First-principles data

Task: estimate the HSE06 result for O substituting for As next to a Ga-on-As antisite defect (O_As–Ga_As) in zinc-blende GaAs [F-43m] (charge 0, spin 1/2, about C1 symmetry, nucleus: As with 4 Ga at 2.46 to 2.52 Å, 3.77 Å from the atom with the most spin) (remark: the isotropic part lacks core polarization; in a test radical the isotropic part was over 25% off the all-electron value).
Answer: principal HFCC A(⁷⁵As), smallest in magnitude 42.7 MHz, ⁷⁵As A-tensor principal value (second largest in magnitude) 45.9 MHz and ⁷⁵As hyperfine principal component Azz (largest in magnitude) 126 MHz